Computed values

Q: What does HSE give for TaPt₆Al (P4/mmm)?
A: The electronic density of states near the Fermi level (within about 0.2 eV) is 0.122 states/eV per atom.

Q: What does WC give for MnIrCoSi (F-43m) (pressure: 12 GPa)?
A: The electronic density of states near the Fermi level (within about 0.2 eV) is 0.264 states/eV per atom, the mean carrier speed at the Fermi energy is 5.643 10⁵ m/s, the spin polarisation of the electronic states near the Fermi level is 89.66 % and the maximum atom-resolved spin moment is 3.148 Bohr magnetons.